formula	symmetry	functional	result
Zn<sub>3</sub>Ga<sub>6</sub>Sn	Cmc2<sub>1</sub>	r2SCAN	Zn 3d partial density of states at the Fermi level per eV per Zn atom 0.011; Ga 4s partial density of states at the Fermi level per eV per Ga atom 0.087; Ga 4p partial density of states at the Fermi level per eV per Ga atom 0.29; Sn 5s partial density of states at the Fermi level per eV per Sn atom 0.061; Sn 5p partial density of states at the Fermi level per eV per Sn atom 0.45
NdPd2Ge	Pnma	r2SCAN	Nd 5d partial density of states at the Fermi level per eV per Nd atom 0.54; Pd 4d partial density of states at the Fermi level per eV per Pd atom 0.19; Ge 4s partial density of states at the Fermi level per eV per Ge atom 0.019; Ge 4p partial density of states at the Fermi level per eV per Ge atom 0.42
HfTi3In3	P63/m	r2SCAN	Hf 5d partial density of states at the Fermi level per eV per Hf atom 0.57; Ti 3d partial density of states at the Fermi level per eV per Ti atom 0.57; In 5s partial density of states at the Fermi level per eV per In atom 0.008; In 5p partial density of states at the Fermi level per eV per In atom 0.11
HfZrAu<sub>2</sub>Ge<sub>4</sub>	P4mm	r2SCAN	Hf 5d partial density of states at the Fermi level per eV per Hf atom 0.64; Zr 4d partial density of states at the Fermi level per eV per Zr atom 0.72; Au 5d partial density of states at the Fermi level per eV per Au atom 0.13; Ge 4s partial density of states at the Fermi level per eV per Ge atom 0.025; Ge 4p partial density of states at the Fermi level per eV per Ge atom 0.27
Cs<sub>2</sub>KNp<sub>2</sub>S<sub>7</sub>	I4/mmm	r²SCAN+rVV10	Np 6d partial density of states at the Fermi level per eV per Np atom 0.025; Np 5f partial density of states at the Fermi level per eV per Np atom 0.65; S 3p partial density of states at the Fermi level per eV per S atom 0.10
Hf<sub>2</sub>PtAs	P2<sub>1</sub>/m	r2SCAN	Hf 5d partial density of states at the Fermi level per eV per Hf atom 0.56; Pt 5d partial density of states at the Fermi level per eV per Pt atom 0.17; As 4s partial density of states at the Fermi level per eV per As atom 0.011; As 4p partial density of states at the Fermi level per eV per As atom 0.077
CaAu<sub>9</sub>Al<sub>2</sub>	I4<sub>1</sub>/amd	r2SCAN	Ca 3d partial density of states at the Fermi level per eV per Ca atom 0.39; Au 5d partial density of states at the Fermi level per eV per Au atom 0.096; Al 3p partial density of states at the Fermi level per eV per Al atom 0.49
IrAuZn<sub>2</sub>	P4/mmm	r2SCAN	Ir 5d partial density of states at the Fermi level per eV per Ir atom 0.26; Au 5d partial density of states at the Fermi level per eV per Au atom 0.043; Zn 3d partial density of states at the Fermi level per eV per Zn atom 0.009